Computed values

According to DFT-PBEsol, the band of the Ge-H stretch of GeH bonded to B, Ge and two Si (one mode per cell) at the reacting site after the step BH3(g) → BH2* + H* (at the two atoms of one dimer (bare Ge and bare Ge)) on bare silicon (001) surface with a 2×1 reconstruction (2.4 nm² supercell) (remark: not checked against measurements; the product may have lower forms) has an infrared intensity (per cell, field normal to the surface) of 8.8 km/mol.
According to DFT-PBEsol, the band of the C-H stretch of CH3 bonded to N (mixed with the symmetric C-H stretch of CH3 bonded to N; the 3rd highest in wavenumber of 3 such; 2 modes per cell) at the reacting site after the step N-H* + HfCp(NMe2)3 → N-Hf(C5H5)(NMe2)2* + HNMe2 on NH₂/NH-terminated β-Si₃N₄(0001) (6.0 NH₂ nm⁻², 6.0 NH nm⁻²) (1.5 nm² supercell) (remark: not checked against measurements; the product may have lower forms; rough, from few k-points) has an infrared intensity (per cell, summed over both in-plane directions) of 190 km/mol.